crystal; space group; system; functional; remark; result; experiment
hexagonal perovskite Ba₅Ta₄O₁₅; -; (101̄0) facet, terminated by a half layer of O over Ba₂TaO₂, from the bulk band edges; HSE06; -; electron affinity 1.77 eV; -
Bi₃In₅S₁₂; No. 12; N substitutional on S (N_S), Wyck. 4i, x/a = 0.19, y/b = 0, z/c = 0.35; HSE06; further charges may be stable; "transition level above valence band (+3/-1) 0.85 eV; transition level below conduction band (+3/-1) 1.24 eV"; -
SrAs₂O₆; No. 162; (101̄0) facet, terminated by 2 O over As; r2SCAN; -; outer atoms move out from slab middle (O) 0.32 Å; -
GdI₂Br; No. 12; -; HSE06; -; computed layer band gap 4.10 eV; -
fergusonite LaNbO4; C2/c; Ce on La's site; r²SCAN with HSE06 band edges; -; emission width at 300 K (hole capture at charge 0) 0.56 eV; -
CdTe; No. 181; (101̄2) facet, terminated by CdTe over CdTe and CdTe, from the bulk band edges; HSE06; -; electron affinity 4.77 eV; CdTe (zinc blende, F-43m): electron affinity = 4.3 eV
Cu₄SiP₈; No. 88; Ge substitutional on P (Ge_P), at (0.15, 0.48, 0.1), Wyckoff 16f; r²SCAN with HSE06 band edges; -; "unpaired electrons (charge 0) 1; unpaired electrons (charge -1) 0.00"; -
TiPdGe; P-62m; (10-10) surface, ending in half a plane of Pd over Ge; r2SCAN; -; work function 4.36 eV; -
VS; No. 63; (010) facet, terminated by S over 2 V, from the bulk band edges; HSE06; -; electron affinity 3.28 eV; -
YSc2In3Se6; C2/m; In vacancy, site 4h at 0 0.16 0.5; DD-RSH-CAM; -; "transition level above valence band (0/-1) 0.00 eV; transition level below conduction band (0/-1) 0.76 eV"; -
RhH; No. 225; (110) facet, terminated by a half layer of RhH over RhH; r2SCAN; -; surface energy 1.68 J/m2; -
zincblende ZnSe; -; H hopping between interstitial positions, 1- charge state; RPA+ on r²SCAN's orbitals; this method missed its lab check; migration barrier (in all three dimensions) 1.07 eV; -
Cu2O; Pn-3m; Mg on Cu's site next to a vacancy of O; HSE06; "Mg_Cu–v_O(+1) has rearranged away from the named sites; shallow levels aren't counted"; highest stable charge 1 e; -
zircon-type YAsO₄; No. 141; Y antisite on the As site (Y_As); r²SCAN with HSE06 band edges; -; "zero phonon line (electron capture at charge -1) 3.33 eV; relaxation energy (electron capture at charge -1) 1.12 eV; mean phonon energy (electron capture at charge -1) 46 meV; lower bound on the Huang Rhys factor (electron capture at charge -1) 24.4; classical barrier to nonradiative capture (electron capture at charge -1) 1.09 eV; emission peak if radiative (electron capture at charge -1) 2.21 eV"; -
3C-GaP; -; Te–S defect pair (Te_P–S_P); HSE06; the host may rearrange around S_P–Te_P(0); "transition level above valence band (+2/0) 1.66 eV; transition level below conduction band (+2/0) 0.58 eV"; -
GeIrSe; No. 4; O substitutional on Se (O_Se), site at 0.34 0.26 0.94, multiplicity 2, Wyckoff letter a; HSE06; further charges may be stable; "transition level above valence band (0/-2) 1.22 eV; transition level below conduction band (0/-2) 0.13 eV"; -
MgV₄O₈; No. 5; (001) facet, terminated by V₂O₂ over O; r²SCAN+U; -; moment within spheres of topmost atoms (V) 0.88 μB; -
WTe1.867S0.133; P63/mmc; random alloy; r²SCAN+rVV10; -; volume 25.3 Å³/atom; -
Cu2InGaO4; P-3m1; (10-10) surface, ending in CuO2 over InGa, from the bulk band edges; HSE06; -; electron affinity 3.92 eV; -
CaCu5-type YFe₅; -; (0001) facet, terminated by 3 Fe over YFe₂ and, on the other side, terminated by YFe₂ over 3 Fe; r2SCAN; -; "mean surface energy 2.09 J/m²; mean tensile surface stress averaged over directions 0.7 N/m"; -
4H-SiC; P63mc; B on C's site next to interstitial F; HSE06; shallow levels aren't counted; lowest stable charge -2 e; -
zincblende ZnS; No. 216; vacancy–Al defect pair (V_S–Al_Zn); HSE06; -; "metastable transition level above valence band (+3/+2) 1.06 eV; metastable transition level below conduction band (+3/+2) 2.32 eV; metastable transition level above valence band (+2/+1) 0.89 eV; metastable transition level below conduction band (+2/+1) 2.48 eV; metastable transition level above valence band (+1/0) 2.60 eV; metastable transition level below conduction band (+1/0) 0.78 eV"; -
SrAl₁₂O₁₉; No. 194; (101̄3) facet, terminated by Al (out of 3 Al) over a half layer of O and Al₃O₄, from the bulk band edges; HSE06; -; electron affinity 0.69 eV; -
Y₈CoIn₃; No. 186; (101̄0) facet, terminated by 2 Y over Y; r2SCAN; -; tensile surface stress averaged over directions 1.9 N/m; -
BiTa₃O₉; No. 11; Bi-site vacancy (V_Bi), optimal growth conditions for forming the defect; r²SCAN with HSE06 band edges; By its imaginary polar vibration the perfect crystal would distort at 0 K, and these numbers are for the undistorted form; formation energy with Fermi level in mid gap 0.61 eV; -
beta-AgVO3; Cm; self-trapped electron; r2SCAN; -; "trapping energy 0.12 eV; level below conduction band 0.42 eV; distortion energy 0.30 eV"; -
Sr₂Cu₂O₅; No. 55; Cu–Sr antisite pair, charge: 0; r2SCAN; ends as another defect, in which an exchanged atom lies far from the site that it was given; energy to exchange two nearby atoms 3.71 eV; -
Ca2BiFeO6; C2/m; (111) surface, ending in O over O and O; r²SCAN+U; -; "empty surface states below conduction bottom 0.79 eV; tensile surface stress averaged over directions 0.7 N/m"; -
SrWO₄; No. 125; interstitial O (Oᵢ); r²SCAN with HSE06 band edges; further charges may be stable; emission width at 300 K (electron capture at charge -1) 0.80 eV; -
FeWN2; P63/mmc; (10-14) surface, ending in N over N and Fe2W2; r2SCAN; -; outer atoms move out from slab middle (N) -0.05 Å; -
Y6Ru2In; Immm; (100) surface, ending in Y over Y and Y2Ru2In; r2SCAN; -; surface energy 0.98 J/m2; -
Sr₄Ir₀.₅Rh₀.₅O₆; No. 167; random substitutional alloy; r2SCAN; -; "mean nearest neighbour distances (Ir–O) 2.02 Å; mean nearest neighbour distances (Rh–O) 2.09 Å"; -